First-principles data

[r2SCAN] Ag3GeO4 [No. 2]: volume per atom = 15.2 Å^3/atom
[Boltzmann equation in PET-MAD, on a structure that the potential relaxed and DFT didn't] ZnIn2SnSb4 [No. 121], temperature: 300, grain: 20 (remark: without scattering by electrons): MLIP-BTE ⟨κ_lat⟩ at 300 K = 11.68 W/m-K, κph at 300 K along the most thermally conductive direction, from the BTE using a machine learning potential (MLP) = 11.77 W/m-K, Boltzmann-transport lattice thermal conductivity κl along the poorest-conducting direction at 300 K from a machine-learned force field = 11.49 W/m-K, MLIP-based Boltzmann-transport lattice thermal conductivity anisotropy (highest/lowest direction) at 300 K = 1.02, MLIP-BTE average κ_lat at 300 K with no isotope scattering = 11.81 W/m-K, MLIP lattice thermal conductivity in the a direction at 300 K from the phonon BTE = 11.77 W/m-K
[r2SCAN+rVV10] Y10Ta4O25(102) surface [No. 6] (remark: may be polar): surface formation energy = 1.80 J m-2
[r2SCAN] CaRhSn2 [No. 63]: B0 = 75 GPa
[DD-r2SCANH with spin-orbit coupling] Ca2Sn3O8 [No. 12]: DD-r²SCANH direct–fundamental gap difference Eg,dir − Eg = 0.28 eV
[r2SCAN] BaPtGaSn2(100) surface [No. 107]: work function φ = 3.77 eV
[r2SCAN] chalcopyrite Ga2AsP [I-42d]: B0 = 80 GPa
[HSE06] AgGa(SO4)2 [No. 12]: electronic part of the relative permittivity (εel) = 2.61, frequency of the lowest Γ-point optical mode = 22 cm-1, top of the phonon spectrum at Γ with the LO–TO correction applied = 1315 cm-1
[r2SCAN+rVV10] Sc2SbTe [No. 166]: volume per atom = 25.2 Å^3/atom
[r2SCAN] Y2Co2NiB6 [No. 65]: electron-phonon resistivity at 300 K = 25.2 μΩ·cm
[r2SCAN+rVV10] Sr8AgN4 [No. 166]: crystal density = 3.88 g/cm3, signed distance to the hull of all other phases (positive above) = 26 meV per atom, cohesive energy of the solid = 3.56 eV atom⁻¹, electronic density of states at the Fermi level N(EF) = 0.22 per eV per atom
[TASK] Ruddlesden-Popper Ba2ZrO4 [No. 139]: computed offset of the lowest direct gap above the band gap from the TASK meta-GGA = 0.13 eV